Compound  Symmetry  Case  Theory  Density of electronic states g(E) within roughly 0.2 eV on either side of the Fermi level [states/eV per atom]
IrO2  P42/mnm  at 1.5 GPa  LDA  0.464